Computed values

the gas-phase dissociation CuCl(PMe3)⁺ → CuCl + PMe3⁺ was studied in ωB97M-V//ωB97X-D3(BJ) (remark: not checked against measurements; the double hybrid and the other functionals disagree), where its dissociation energy at 0 K equals 1.47 eV.
Ag_Ga in wurtzite GaN [P6_3mc] (most stable geometry for each charge state) was studied in DD-r2SCAN (remark: not checked against measurements), where its trap level Et − Ev (0/1-) equals 1.54 eV, its d(ET − EV)/dp, 0/-1 level equals 4 meV/GPa and its linear pressure coefficient of E_CBM − ε(0/-1) equals 34 meV/GPa.
free-standing single layer of TiS3 with one Ti atom missing was studied in dielectric-dependent range-separated hybrid r2SCAN, where its q at EF = E_VBM + Eg/2 equals 0.00 e, its highest stable charge state equals 0.00 e and its lowest stable charge state equals -1 e.
An O atom (of a hydroxyl; neighbours Ga at 1.86 Å (which has 4 O), In at 2.14 Å (5 O); H at 1.038 Å; 1.04 Å from the defect) at interstitial H (charge +1; as a hydroxyl; nearest metals Ga at 2.4 Å, In at 2.7 Å, Ga at 2.8 Å, In at 2.9 Å and In at 3.1 Å) in amorphous In-Ga oxide (In:Ga = 1:1) was studied in LAK ΔSCF on r2SCAN geometries (remark: a learned potential made the glass; includes a lasting rearrangement of the glass; without the cell's charged background, about 0.2 eV higher per unit of positive charge), where its O 1s core-level binding energy shift relative to the O average in the defect-free film equals 1.17 eV.
Within rev-vdW-DF2, the reaction RuCp2* → Ru(Cp)* + (Cp)* on Ru(0001) precovered with 3.8 NH per nm² (surface cell area 1.59 nm²) (remark: this method missed its lab check on clean surfaces' barriers; the saddle is mainly another motion than the bond's breaking) is found to have an energy barrier for the surface reaction from the adsorbed initial state of 1.42 eV and a TS energy vs. gas-phase reactant of 0.68 eV.
Within DFT-PBEsol, Hf0.5Zr0.5O2:Ti (Pca2₁, Ti on 6.25% of cation sites) ((001) epitaxial film, biaxial strain of +3%, alloy modelled by one Hf15Zr15Ti2O64 SQS, spatially uniform switching via a tetragonal structure) (remark: not checked against measurements; the tetragonal structure is no minimum here, so the path may pass by others) is found to have an E_reversed − E_initial (dopants fixed in place) of 2.6 meV per formula unit and a Ps along c (ΔP/2) of 38.1 μC/cm².
Within DD-PBE0 on HSE06 geometries, B_C-N_C in 4H-SiC [P6_3mc] (4H polytype, charge +1, spin 1/2, on the hexagonal site of C and the quasi-cubic site of C, about C1 symmetry, nucleus: Si with 3 C at 1.89 to 1.90 Å and 1 B at 1.92 Å, 1.92 Å from the atom with the most spin) is found to have a spin density integrated over the atom's Voronoi cell of 0.004 electrons.
gaseous Si(NMe2)3(OEt)⁺ (doublet, cation of: tris(dimethylamino)(ethoxy)silane) was studied in ωB97X-D3(BJ), where its highest dimethylamido-group spin population (Hirshfeld) equals 0.61 and its Hirshfeld spin on the OEt group equals 0.00.